{"formula": "rhombohedral LuScO2", "sg": "R-3m", "xc": "r2SCAN meta-GGA", "electrons per atom (filled shells, Lu 5d)": 1.3, "band centre from the Fermi level (filled shells, Lu 5d) [eV]": -5.83, "electrons per atom (filled shells, Lu 4f)": 14, "band centre from the Fermi level (filled shells, Lu 4f) [eV]": -5.20, "electrons per atom (filled shells, Sc 3d)": 1.5, "band centre from the Fermi level (filled shells, Sc 3d) [eV]": -2.46}